{"compound": "amorphous mixed oxide of indium, gallium and zinc in the atomic proportions 4:1:1", "system": "In atom (bonded to 4 O and 1 H; to 5 O without the defect; 2.03 Å from the defect) at an O vacancy holding one H (charge +1; as H on metal; the missing O was bonded to 4 In; nearest metals In at 2.0 Å, In at 2.1 Å, In at 2.2 Å, In at 2.8 Å and In at 3.7 Å)", "method": "r2SCAN meta-GGA", "remark": "such values missed their lab check, which had only other elements; a learned potential made the glass", "¹¹⁵In nuclear quadrupole coupling constant (C_Q) [MHz]": 298, "η (EFG)": 0.12}
{"compound": "amorphous InGaZnO4 with a low mass density of 4.75 g cm⁻³", "system": "In atom (bonded to 5 O; 3.50 Å from the defect) at interstitial H (charge -1; as a hydroxyl; nearest metals Zn at 2.5 Å, In at 2.6 Å, Zn at 2.6 Å, In at 3.0 Å and Zn at 3.0 Å)", "method": "HSE06 on r²SCAN geometries", "remark": "such values missed their lab check, which had only other elements; a learned potential made the glass; it may ionize in a larger cell; metals trap two of the electrons, and in HSE06 such forms are almost never as stable as charge +1", "¹¹⁵In nuclear quadrupole coupling constant (C_Q) [MHz]": -84}
{"compound": "amorphous In-Ga-Zn oxide (In:Ga:Zn = 4:2:3)", "system": "In atom (bonded to 5 O at 2.05 to 2.25 Å), defect-free, quenched sample 1", "method": "r²SCAN with semicore states", "remark": "such values missed their lab check, which had only other elements; a learned potential made the glass", "¹¹⁵In nuclear quadrupole coupling constant (C_Q) [MHz]": -230}
{"compound": "amorphous oxide of In and Ga in the atomic ratio 1:1", "system": "In atom (bonded to 6 O at 2.11 to 2.28 Å), defect-free, quenched sample 3", "method": "LAK on r²SCAN geometries", "remark": "such values missed their lab check, which had only other elements; a learned potential made the glass", "¹¹⁵In nuclear quadrupole coupling constant (C_Q) [MHz]": 73}
{"compound": "amorphous oxide of In and Zn in the atomic ratio 1:2", "system": "In atom (bonded to 5 O; 3.26 Å from the defect) at interstitial H (charge -1; as H on metal; nearest metals Zn at 1.6 Å, In at 2.0 Å, Zn at 2.3 Å, Zn at 2.8 Å and In at 3.3 Å)", "method": "LAK on r²SCAN geometries", "remark": "such values missed their lab check, which had only other elements; a learned potential made the glass; usually not the lowest form at this charge", "¹¹⁵In nuclear quadrupole coupling constant (C_Q) [MHz]": 94}
{"compound": "amorphous mixed oxide of indium, gallium and zinc in the atomic proportions 3:1:2", "system": "In atom (bonded to 5 O; 3.09 Å from the defect) at interstitial H (charge -1; as H on metal; nearest metals In at 1.7 Å, In at 3.1 Å, In at 3.3 Å, Ga at 3.6 Å and Zn at 3.7 Å)", "method": "HSE06 on r²SCAN geometries", "remark": "such values missed their lab check, which had only other elements; a learned potential made the glass; usually not the lowest form at this charge", "¹¹⁵In nuclear quadrupole coupling constant (C_Q) [MHz]": -238}
{"compound": "amorphous mixed oxide of indium, gallium and zinc in the atomic proportions 1:3:2", "system": "In atom (bonded to 6 O at 2.08 to 2.28 Å), defect-free, quenched sample 4", "method": "r²SCAN with semicore states", "remark": "such values missed their lab check, which had only other elements; a learned potential made the glass", "¹¹⁵In nuclear quadrupole coupling constant (C_Q) [MHz]": -241}
{"compound": "amorphous In2O3", "system": "In atom (bonded to 6 O at 2.19 to 2.26 Å), defect-free, quenched sample 3", "method": "HSE06 on r²SCAN geometries", "remark": "such values missed their lab check, which had only other elements; a learned potential made the glass", "¹¹⁵In nuclear quadrupole coupling constant (C_Q) [MHz]": -90}
{"compound": "amorphous mixed oxide of indium, gallium and zinc in the atomic proportions 1:1:2", "system": "In atom (bonded to 4 O; 3.25 Å from the defect) at interstitial H (charge -1; as a hydroxyl; nearest metals Zn at 2.5 Å, In at 2.6 Å, Zn at 2.6 Å, Zn at 2.9 Å and Zn at 3.0 Å)", "method": "HSE06 on r²SCAN geometries", "remark": "such values missed their lab check, which had only other elements; a learned potential made the glass; it may ionize in a larger cell; metals trap two of the electrons, and in HSE06 such forms are almost never as stable as charge +1; includes a lasting rearrangement of the glass", "¹¹⁵In nuclear quadrupole coupling constant (C_Q) [MHz]": -254}
{"compound": "amorphous mixed oxide of indium, gallium and zinc in the atomic proportions 2:2:1", "system": "In atom (bonded to 6 O; 3.63 Å from the defect) at interstitial H (charge -1; as a hydroxyl; nearest metals Ga at 2.7 Å, In at 2.7 Å, In at 2.8 Å, In at 2.9 Å and In at 3.1 Å)", "method": "r2SCAN meta-GGA", "remark": "such values missed their lab check, which had only other elements; a learned potential made the glass; metals trap two of the electrons, and in HSE06 such forms are almost never as stable as charge +1", "¹¹⁵In nuclear quadrupole coupling constant (C_Q) [MHz]": -160, "η (EFG)": 0.68}
{"compound": "amorphous mixed oxide of indium, gallium and zinc in the atomic proportions 2:1:1", "system": "In atom (bonded to 5 O and 1 H; to 6 O without the defect; 2.03 Å from the defect) at an O vacancy holding one H (charge -1; as H on metal; the missing O was bonded to 1 In and 2 Ga; nearest metals Ga at 1.8 Å, In at 2.1 Å, Ga at 2.7 Å, In at 3.2 Å and Zn at 3.3 Å)", "method": "LAK on r²SCAN geometries", "remark": "such values missed their lab check, which had only other elements; a learned potential made the glass; it may ionize in a larger cell; metals trap two of the electrons, and in HSE06 such forms are almost never as stable as charge +1; includes a lasting rearrangement of the glass", "¹¹⁵In nuclear quadrupole coupling constant (C_Q) [MHz]": -280}
{"compound": "amorphous oxide of In and Ga in the atomic ratio 3:1", "system": "In atom (bonded to 6 O; 3.53 Å from the defect) at an O vacancy holding two H (charge 0; as two H on metals; the missing O was bonded to 2 In and 2 Ga; nearest metals Ga at 2.1 Å, In at 2.1 Å, Ga at 2.2 Å, In at 2.5 Å and Ga at 3.3 Å)", "method": "r2SCAN meta-GGA", "remark": "such values missed their lab check, which had only other elements; a learned potential made the glass", "¹¹⁵In nuclear quadrupole coupling constant (C_Q) [MHz]": -109, "η (EFG)": 0.45}
{"compound": "amorphous oxide of In and Zn in the atomic ratio 2:1", "system": "In atom (bonded to 5 O and 1 H; to 6 O without the defect; 2.00 Å from the defect) at an O vacancy holding one H (charge +1; as H on metal; the missing O was bonded to 3 In; nearest metals In at 2.0 Å, In at 2.1 Å, In at 2.8 Å, In at 3.3 Å and In at 3.7 Å)", "method": "r2SCAN meta-GGA", "remark": "such values missed their lab check, which had only other elements; a learned potential made the glass; the sign means little, as η is near 1", "¹¹⁵In nuclear quadrupole coupling constant (C_Q) [MHz]": -108, "η (EFG)": 1}
{"compound": "amorphous In-Zn oxide (In:Zn = 1:1)", "system": "In atom (bonded to 5 O; to 6 O without the defect; 2.69 Å from the defect) at an O vacancy (charge 0; the missing O was bonded to 3 In and 1 Zn; nearest metals Zn at 1.8 Å, In at 2.0 Å, In at 2.5 Å, In at 2.7 Å and Zn at 2.8 Å)", "method": "LAK on r²SCAN geometries", "remark": "such values missed their lab check, which had only other elements; a learned potential made the glass; the sign means little, as η is near 1", "¹¹⁵In nuclear quadrupole coupling constant (C_Q) [MHz]": 213}
{"compound": "amorphous In-Ga-Zn oxide (In:Ga:Zn = 5:1:3)", "system": "In atom (bonded to 5 O; to 6 O without the defect; 3.94 Å from the defect) at interstitial H (charge +1; as a hydroxyl; nearest metals Ga at 2.4 Å, Zn at 2.5 Å, Zn at 2.6 Å, Zn at 3.1 Å and Ga at 3.2 Å)", "method": "HSE06 on r²SCAN geometries", "remark": "such values missed their lab check, which had only other elements; a learned potential made the glass; includes a lasting rearrangement of the glass", "¹¹⁵In nuclear quadrupole coupling constant (C_Q) [MHz]": -222}
{"compound": "amorphous mixed oxide of indium, gallium and zinc in the atomic proportions 10:1:1", "system": "In atom (bonded to 5 O at 2.11 to 2.21 Å), defect-free, quenched sample 4", "method": "LAK on r²SCAN geometries", "remark": "such values missed their lab check, which had only other elements; a learned potential made the glass; the sign means little, as η is near 1", "¹¹⁵In nuclear quadrupole coupling constant (C_Q) [MHz]": 245}
{"compound": "amorphous In-Ga-Zn oxide (In:Ga:Zn = 1:2:1)", "system": "In atom (bonded to 5 O; 3.67 Å from the defect) at an O vacancy (charge +2; the missing O was bonded to 1 Ga and 3 Zn; nearest metals Zn at 2.2 Å, Zn at 2.4 Å, Ga at 2.7 Å, Zn at 2.9 Å and In at 3.5 Å)", "method": "r2SCAN meta-GGA", "remark": "such values missed their lab check, which had only other elements; a learned potential made the glass", "¹¹⁵In nuclear quadrupole coupling constant (C_Q) [MHz]": -134, "η (EFG)": 0.65}
{"compound": "amorphous oxide of In and Ga in the atomic ratio 1:2", "system": "In atom (bonded to 5 O and 1 H; to 6 O without the defect; 1.87 Å from the defect) at interstitial H (charge -1; as H on metal; nearest metals Ga at 1.8 Å, In at 1.9 Å, In at 2.7 Å, Ga at 2.9 Å and Ga at 3.4 Å)", "method": "HSE06 on r²SCAN geometries", "remark": "such values missed their lab check, which had only other elements; a learned potential made the glass; usually not the lowest form at this charge", "¹¹⁵In nuclear quadrupole coupling constant (C_Q) [MHz]": -141}